Simulation summary

Task: estimate the r²SCAN ΔSCF on r²SCAN+rVV10 geometries result for an Ir atom (bonded to H and 9 C) of intact adsorbed (1,3-cyclohexadiene)(methylcyclopentadienyl)iridium on Ir(111)-(2×2) with 0.25 ML of O in fcc sites (surface coverage 0.98 nm⁻²) (remark: its lab check passed, but had no case like this; less sure for a transition metal in a compound).
Answer: Ir 4f7/2 core-level binding energy relative to EF (calibrated against one experimental peak) 61.89 eV, XPS chemical shift of Ir 4f7/2 from the substrate component 1.08 eV, initial-state component of the Ir 4f7/2 binding energy shift with respect to the substrate line -0.36 eV and Ir 4f7/2 XPS shift due to final-state effects, measured from the substrate's own peak 1.44 eV